Calculated properties

DFT (LDA) run on Mo2Co2Ni (I4/mmm), (110) surface, 3.7 Å film (remark: doubtful: it includes the strain energy of another functional's geometry) finished: specific surface energy = 3.19 J m⁻²
DFT-PBEsol run on ordered Hg0.5Cd0.5S (P63mc, no. 186), (10-10) surface plane, 3.6 Å film finished: specific surface energy = 0.25 J m⁻²
MEAM (force field) run on FePd (iron palladium) (R-3m, no. 166), (11-20) surface plane, 9.3 Å film finished: specific surface energy = 2.02 J m⁻²
vdW-DF-cx run on SnGeO4 (Cmmm), (100) surface, 9.8 Å film (remark: doubtful: it includes the strain energy of another functional's geometry) finished: specific surface energy = 1.38 J m⁻²
SevenNet-0 (machine-learned potential) run on ZrGeSb (P4/nmm, no. 129), (100) surface plane, 9.5 Å film finished: specific surface energy = 1.08 J m⁻²
WC run on NbVN2 (P3m1, no. 156), (11-20) surface plane, 6.1 Å film (remark: doubtful: it includes the strain energy of another functional's geometry) finished: specific surface energy = 1.75 J m⁻²
DFT-PBEsol run on Ca2PtZn (Amm2, no. 38), (010) surface plane, 6.3 Å film (remark: doubtful: it includes the strain energy of another functional's geometry) finished: specific surface energy = 0.86 J m⁻²
PET-OMat-S (machine-learned potential) run on CoAuIn2Al2 (R-3m, no. 166), (11-20) surface plane, 8.4 Å film finished: specific surface energy = 0.95 J m⁻²